PBEsol+D3(BJ) predicts that GaS [R-3m] has a lowest ω_opt(Γ) (< 0 if imaginary) of 70.95 cm-1. SevenNet-0 (machine-learned potential) gives SrSiNb₂O₈ [C2/m] a lowest ω_opt(Γ) (< 0 if imaginary) of 70.47 cm-1. DFT (PBEsol) gives ordered CdGeAs₀.₅P₁.₅ [C2] ([100] axis strained uniaxially by -1%) a lowest ω_opt(Γ) (< 0 if imaginary) of 53.04 cm-1. DFT (r2SCAN) gives Al₂In₄AsPSb₄ [C2] (at a pressure of 2 GPa) a lowest ω_opt(Γ) (< 0 if imaginary) of 38.26 cm-1. MACE-MPA-0+D3(BJ) (machine-learned potential) gives AcScTeO6 [P312] a G_Hill of 52.44 GPa, a VRH Young's modulus of 137.9 GPa, an elastic constant C11 of 225.3 GPa, an elastic constant C12 of 107.5 GPa, an elastic constant C13 of 81.22 GPa and an elastic constant C33 of 155.6 GPa. DFT (PBEsol) predicts that BaSrTe2 [R-3m] (+3% uniaxial strain along [11-20]) has an atomic volume of 39.3 Å^3/atom. mBEEF predicts that PdMgSrGe₂ [I-4m2] has an enthalpy of formation of -0.64 eV per atom. HSEsol predicts that TbRu2B2 [I4/mmm] has a net magnetic moment μ of 1.22 Bohr magnetons per atom. DFT (r2SCAN) predicts that Mo₂TaN [C2/m] (remark: without LO-TO splitting) has a highest Γ-point phonon frequency of 655 cm-1. DFT (PBEsol) predicts that ZnPtMo [P4mm] (remark: without LO-TO splitting) has a highest Γ-point phonon frequency of 244 cm-1. r2SCAN+D3(BJ) predicts that CF₅NS₂ [P-1] (at a pressure of 3 GPa) has a lowest ω_opt(Γ) (< 0 if imaginary) of 56.93 cm-1. MACE-MPA-0 (machine-learned potential) predicts that W4Ag [I4/mmm] has an elastic constant C44 of 85.72 GPa, a Poisson's ratio (Hill) of 0.340, a longitudinal wave velocity of the polycrystalline aggregate of 4.378 km s⁻¹, a transverse sound velocity vt of the polycrystalline aggregate of 2.157 km s⁻¹ and a ΘD (elastic) of 284.0 K.